{"compound": "Li3CrF6", "space_group": "Pna21", "method": "r2SCAN+U", "mean net atomic charge of Li from Bader analysis [e]": 0.92, "mean net atomic charge of Cr from Bader analysis [e]": 2.06, "mean net atomic charge of F from Bader analysis [e]": -0.80}
{"compound": "Ba2Ir3Sn5", "space_group": "Ibam", "method": "r2SCAN", "mean net atomic charge of Ba from Bader analysis [e]": 1.24, "mean net atomic charge of Ir from Bader analysis [e]": -1.23, "mean net atomic charge of Sn from Bader analysis [e]": 0.24}